Computed values

SrCuTeF in P4/nmm, +2.4% uniaxial strain along [100]
functional: DFT-r2SCAN
energy relative to the unstrained cell: 3.121 meV/atom
uniaxial stress, positive in tension: 2.002 GPa

Hf$_{2}$MoPt in P4/mmm
functional: DFT-PBEsol
remark: without LO-TO splitting
highest zone-center phonon: 198 cm-1

SrPdO3 in P63mc
functional: PET-MAD-S 1.6 (machine-learned potential)
volume: 13.8 Å³/atom

AlB$_{4}$N$_{5}$ in R3m
functional: LMBJ
hole mass (harmonic mean over directions): 1.016 m_e